First-principles data

PET-OMAD-S (machine-learned potential) predicts that Sn4SSe3 [R-3m] (-3.6% uniaxial strain along [1-100], other dimensions held) has a softest optical mode frequency at q = 0 (negative if unstable) of 46.07 cm^-1.